Formula & Symmetry & Functional & Remark & Energy of mixing from Pt3AgO6 and Pd3AgO6 in the Cmmm structure [meV/atom] \\
\hline
PdPt$_{2}$AgO$_{6}$ & Cmmm, No. 65 & OFR2 & doubtful: it includes the strain energy of another functional's geometry & -20.83 \\